Calculated properties

Crystal	Symmetry	System	Theory	Remark	Axial ⁹¹Zr hyperfine coupling b (A∥ = a + 2b) [MHz]
baddeleyite (ZrO2)	-	Ga substitutional on Zr, charge 0, spin 1/2, about C1 symmetry, nucleus: Zr with 7 O at 2.05 to 2.29 Å, 2.29 Å from the atom with the most spin	PBEsol on HSE06 geometries	a lower, rearranged state exists; the isotropic part lacks core polarization	0.41
alpha-Al2O3	R-3c	Zr substitutional on Al neighboring a Si substitutional on Al, charge +1, spin 1/2, about C1 symmetry, nucleus: Zr with 6 O at 1.99 to 2.19 Å, part of the defect and with the most spin	DFT-HSE06	hardly checked against measurements for such a metal; this charge is never the stable one; the orbital term is left out, and may be large; the isotropic part lacks core polarization	26.8
HfZrO4 (hafnium zirconium oxide)	Pc	Y substitutional on Hf neighboring a F substitutional on O, polar orthorhombic phase, Hf and Zr in alternate (001) planes, charge -1, spin 1/2, on the O site with 1 Hf and 2 Zr at a mean 2.11 Å, about C1 symmetry, nucleus: Zr with 7 O at 2.07 to 2.21 Å, 3.31 Å from the atom with the most spin	DD-PBE0 on HSE06 geometries	hardly checked against measurements for such a metal; this charge is never the stable one; the orbital term is left out, and may be large; the isotropic part lacks core polarization	-3.58
α-quartz SiO2	P3221	Zr on Si's site next to interstitial O, charge -1, spin 1/2, about C1 symmetry, nucleus: Zr with 5 O at 1.95 to 2.06 Å, part of the defect, 2.06 Å from the atom with the most spin	PBEsol on HSE06 geometries	the isotropic part lacks core polarization	1.00
m-HfO2	-	Zr substitutional on Hf neighboring a N substitutional on O, charge +2, spin 1/2, on the O site with 3 Hf at a mean 2.08 Å, about C1 symmetry, nucleus: Zr with 6 O at 2.04 to 2.28 Å and 1 N at 2.15 Å, part of the defect, 2.15 Å from the atom with the most spin	r2SCAN on HSE06 geometries	the isotropic part lacks core polarization; in a test radical the isotropic part was over 25% off the all-electron value	-1.02